DFT results

Ga substituting for Pb (site 1 of 2) in Pb2ZrNbO6 (R3m) (1 in 8) was studied in optB88-vdW (remark: doubtful: it includes the strain energy of another functional's geometry), where its substitutional energy equals -0.68 eV.